Calculated properties

When thermal Ru ALD on Ru(10-11) (Ru(acac)3 + B<sub>2</sub>H<sub>6</sub>) (doses: 10 Pa for 2 s then 100 Pa for 10 s, with 5 s purges, acac: acetylacetonate) is calculated with a mean-field microkinetic model on RPBE//rev-vdW-DF2 (worse than guessing on published processes) (remark: this model missed its lab check; the precursor already loosens a ligand as it lands; the model has no sink for the precursor's carbon, so any that stays limits growth; no growth of Ru, with solid B favoured; that may be false, as this functional puts deposition too far uphill), the net Ru growth per cycle (100 °C) is 0.00 atoms/nm², the net Ru growth per cycle (200 °C) is 0.00 atoms/nm², the net Ru growth per cycle (300 °C) is 0.00 atoms/nm² and the net Ru growth per cycle (400 °C) is 0.00 atoms/nm².